Computed values

ordered SrPdSb₀.₅As₀.₅ [C2/m] by vdW-DF2 -> enthalpy of mixing ΔH_mix from the P63/mmc end members SrPdSb and SrPdAs 5.271 meV per atom